transition state of the gas-phase reaction MoO2(acac)2 + C6H5OH → MoO(OC6H5)(acac)2(OH), singlet path; second reactant: a molecular model of a phenolic hydroxyl; surface modeled: an oxidised carbon mask, or a resist; acac: acetylacetonate
functional: ωB97X-D3(BJ)
H-O distance (breaking bond): 1.23 Å
H-O Mayer bond order (breaking bond): 0.42
Mo-O distance (forming bond): 2.29 Å
Mo-O Mayer bond order (forming bond): 0.51
H-O distance (forming bond): 1.17 Å
H-O Mayer bond order (forming bond): 0.52

transition state of the gas-phase protolysis Sc(acac)3 + HCl → Sc(acac)2Cl + Hacac, singlet path; Hacac: acetylacetone (enol), acac: acetylacetonate
functional: ωB97X-D3(BJ)
H-O distance (forming bond): 1.16 Å
H-O Mayer bond order (forming bond): 0.47

product complex of the gas-phase protolysis Rh(hfac)(CO)2 + H2O2 → Rh(OOH)(CO)2 + Hhfac, singlet; Hhfac: hexafluoroacetylacetone (enol), hfac: hexafluoroacetylacetonate
functional: ωB97X-D3(BJ)
H-O distance (bond that the reaction forms): 1.00 Å
H-O Mayer bond order (bond that the reaction forms): 0.84

the transition state of the gas-phase protolysis TaH3(CH3O)2 + H2 → TaH4(CH3O) + CH3OH, singlet path
functional: ωB97X-D3(BJ)
H-O distance (forming bond): 1.14 Å
H-O Mayer bond order (forming bond): 0.50

transition state of the gas-phase protolysis Ru(acac)2(CO)2 + HI → Ru(acac)I(CO)2 + Hacac, singlet path; Hacac: acetylacetone (enol), acac: acetylacetonate
functional: ωB97X-V
H-O distance (forming bond): 1.01 Å
H-O Mayer bond order (forming bond): 0.80

gas-phase protolysis Co(acac)2 + (CH3)2NNH2 → Co(CH3N(CH3)NH)(acac) + Hacac, Hacac: acetylacetone (enol), acac: acetylacetonate
functional: ωB97X-D3(BJ)
H-O distance (new bond in the second product): 1.01 Å
H-O Mayer bond order (new bond in the second product): 0.86

the gas-phase addition W((CH3)3CN)2(N(CH3)2)2 + H2O → W((CH3)3CNH)((CH3)3CN)(N(CH3)2)2(OH)
functional: ωB97X-D3(BJ)
H-O distance (broken bond, in the product): 3.65 Å
H-O Mayer bond order (broken bond, in the product): 0.00
W-O distance (new bond in the product): 2.00 Å
W-O Mayer bond order (new bond in the product): 0.77
H-N distance (new bond in the product): 1.01 Å
H-N Mayer bond order (new bond in the product): 0.93

gas-phase protonolysis TS for TaH(CH₃O)₄ + H₂ → TaH₂(CH₃O)₃ + CH₃OH, singlet path
functional: ωB97X-D3(BJ)
H-O distance (forming bond): 1.23 Å
H-O Mayer bond order (forming bond): 0.39